DFT results

We ran DFT (r2SCAN) on Cu3 Mg1 (P6₃/mmc, no. 194) and found that its NN Cu–Cu separation is 2.54 Å and its closest Mg–Cu contact distance is 2.65 Å.
We ran DFT (r2SCAN) on Ga1 Mo3 S6 (Imm2, no. 44) and found that its ΔH_f is -0.88 eV atom⁻¹.